DFT results

Crystal; System; Theory; Remark; Area density of Al···Al contacts spanning the film–electrode interface [per nm²]; Closest-contact distance d_min from film-side Al to electrode-side Al [angstrom]; Average length of contacts between film Al and electrode Al atoms [angstrom]; Interfacial Sc–Al contact density (Sc in the film, Al in the electrode) [per nm²]; Length of the shortest contact between scandium in the film and aluminum in the electrode [angstrom]; Mean interfacial bond length between film Sc and electrode Al [angstrom]
TiN/Al0.67Sc0.33N/TiN stack in short circuit ((0001)-oriented wurtzite film, Ti-terminated (111) electrodes); 8 cation planes thick, ordered alloy with zigzag chains of the rarer cation, rock-salt TiN strained to fit the film, single domain, with Al in place of the metal of the electrode's first plane at its top interface, polarized toward the top interface, at the interface that the polarization points toward; r2SCAN+rVV10; "not checked against measurements; the electrode is strained by up to 5.6%"; 3.6; 2.74; 2.74; 10.9; 3.08; 3.09